Within vdW-DF-C09, body-centered cubic Mo (at 5 GPa) is found to have a density of states within about 0.2 eV of the Fermi level of 0.621 states/eV per atom and a mean Fermi velocity of 8.105 10⁵ m/s.